DFT results

HSE06 on r²SCAN geometries run on amorphous Ga-Zn oxide (Ga:Zn = 1:1), O atom (bonded to 2 Ga and 2 Zn; 4.00 Å from the defect) at interstitial H (charge +1; as a hydroxyl; nearest metals Zn at 2.4 Å, Zn at 2.5 Å, Zn at 2.5 Å, Ga at 3.0 Å and Zn at 3.0 Å) (remark: such values missed their lab check; a learned potential made the glass) finished: ¹⁷O QCC (C_Q) = 1.44 MHz
rev-vdW-DF2 run on the reaction Hf(cyclo[CCHCHCHCH])CpCl2* → HfCpCl2* + cyclo[CCHCHCHCH]* on Hf/N-terminated HfN(100) (remark: the saddle is mainly another motion than the bond's breaking) finished: hafnium-carbon distance in the activated complex (bond being broken) = 2.61 Å, magnitude of the imaginary vibrational wavenumber at the saddle point, slab kept rigid = 29 cm⁻¹, net charge on the adsorbate at the saddle point (Bader partitioning) = -1.45 e, zero-point energy contribution to the forward activation barrier = 0.01 eV
r2SCAN run on Mo [Im3̄m, No. 229], H-O interstitial pair, 108-site supercell, 2.54 Å apart, sharing no host neighbours, H beside 4 Mo, O beside 4 Mo finished: relaxation volume change ΔV_rel on pairing = 0.6 Å3, largest shift in position of any host atom = 0.34 Å, q_Bader(H) = -0.53 e, shortest H-Mo interatomic distance = 1.85 Å, q_Bader(O) = -1.25 e, shortest O-Mo interatomic distance = 1.94 Å
HSE06+D3(BJ)//r²SCAN+rVV10 run on single Co adatom on α-cristobalite SiO2(101) with 2.4 OSiMe3 and 2.4 OH per nm², unreacted with the surface (remark: the same calculation in r2SCAN+rVV10 missed its lab check; may include a change of the surface itself; an atom lies within the surface) finished: adatom adsorption energy vs. free atom, sign chosen so that positive means bound = 0.59 eV